DFT results

When the reaction Ta-O + HF → Ta-F + H-O of one molecule with one Ta-O bond in Ta2O5 in the amorphous state (at the bond giving the lowest saddle point located) is calculated with r²SCAN+rVV10 (remark: barely checked against measurements; a learned potential made the glass; probably about 0.2 eV too low, to judge by coupled cluster on molecules; the search is unsure in glasses with a metal; the molecule may have easier ways to react; the attacked bond doesn't fully break; includes the molecule's move from another atom, where it may react more easily), the energy barrier relative to the most stable pre-reaction complex at the bond is 0.02 eV.